monoclinic Sn2GeSe6 (C2/m), atomically thin sheet, layer number N = 1 | r2SCAN+D3(BJ) | ionization potential 6.13 eV
(010)-oriented monoclinic In2ZrF6 surface (C2/m), film thickness 15.5 Å | hybrid DFT (HSE06) | ionization potential 7.08 eV
Ra2TeF2 (I4/mmm), (100) surface, 4.4 Å film | DFT (PBEsol) | ionization potential 3.40 eV
RaTe, slab cut parallel to the (110) plane, thickness ≈ 13 Å, Sr substituted for the outermost Ra | DFT (r2SCAN) | ionization potential 4.36 eV
Ga6Te4SeS, atomically thin sheet | HISS (remark: doubtful) | ionization potential 6.07 eV
hexagonal TiS2 (P63mc), atomically thin sheet, 5-layer stack | r2SCAN+D3(BJ) (remark: doubtful) | ionization potential 6.08 eV
(100)-oriented tetragonal Cs2OsO2Cl4 surface (I4/mmm), film thickness 10.8 Å | r2SCAN+rVV10 | ionization potential 6.01 eV
(010)-oriented orthorhombic ordered In0.8Ga0.2P0.8Sb0.2 surface (Imm2), film thickness 6.3 Å | hybrid DFT (HSE06) | ionization potential 4.82 eV
(010)-oriented monoclinic ordered Cd0.5Hg0.5S0.25Te0.75 surface (Cm), film thickness 9.0 Å | HISS | ionization potential 6.00 eV
RbSnCl3 (P21/m), (100) surface, 5.5 Å film | DFT (PBEsol) | ionization potential 6.48 eV
SnPt2O6, atomically thin sheet | DFT (r2SCAN) | ionization potential 7.33 eV
(001)-oriented orthorhombic BiAsS3 surface (Pnma), film thickness 6.5 Å | hybrid DFT (HSE06) | ionization potential 6.23 eV